- orthorhombic BaCl2 [Pnma]: PBEsol lowest q = 0 optical phonon frequency ν_opt (minus sign if imaginary) 32.99 cm⁻¹, average electronic part of the relative permittivity 3.380, static refractive index n(0) averaged over directions 1.838; vs expt.: refractive index 1.73 (α, at 589 nm)
- SnPtS4 [P2/m], ε_biax = +1% in the (100) plane, all other strains zero: PBE+D3(BJ) lowest q = 0 optical phonon frequency ν_opt (minus sign if imaginary) 99.87 cm⁻¹
- GeC [P6_3/mmc], 0.5 GPa: GFN1-xTB (tight binding) (remark: doubtful: it relaxed to a cell whose proportions differ from the given one's by over 8%) lowest q = 0 optical phonon frequency ν_opt (minus sign if imaginary) 23.08 cm⁻¹
- HfPtS2Se2 [P2/m]: MACE-MPA-0+D3(BJ) (machine-learned potential) lowest q = 0 optical phonon frequency ν_opt (minus sign if imaginary) -38.74 cm⁻¹
- NbP [I41md]: PBEsol lowest q = 0 optical phonon frequency ν_opt (minus sign if imaginary) 185.2 cm⁻¹
- AlNbO4 [Pbcn], +1.2% biaxial strain in the (001) plane: r2SCAN lowest q = 0 optical phonon frequency ν_opt (minus sign if imaginary) 87.37 cm⁻¹, average electronic part of the relative permittivity 5.029, static refractive index n(0) averaged over directions 2.242
- Pb2SSe [R-3m], +2% biaxial strain in the (11-20) plane: PET-OMAD-S (machine-learned potential) lowest q = 0 optical phonon frequency ν_opt (minus sign if imaginary) 11.48 cm⁻¹
- TiNb2MoC2 [Cm]: MACE-MPA-0 (machine-learned potential) lowest q = 0 optical phonon frequency ν_opt (minus sign if imaginary) 134.3 cm⁻¹
- YAl3O6 [R3], -1.2% uniaxial strain along [0001]: MACE-MPA-0 (machine-learned potential) lowest q = 0 optical phonon frequency ν_opt (minus sign if imaginary) 156.9 cm⁻¹
- Ti2NbVSi4 [Pmmm]: PBE lowest q = 0 optical phonon frequency ν_opt (minus sign if imaginary) 53.34 cm⁻¹
- Pb6S3SeTe2 [P3m1]: PET-OMat-S (machine-learned potential) (remark: doubtful: it relaxed to a cell whose proportions differ from the given one's by over 8%) lowest q = 0 optical phonon frequency ν_opt (minus sign if imaginary) 14.50 cm⁻¹
- ZrRuPdSi2 [I-4m2]: PET-OMat-S (machine-learned potential) lowest q = 0 optical phonon frequency ν_opt (minus sign if imaginary) 101.4 cm⁻¹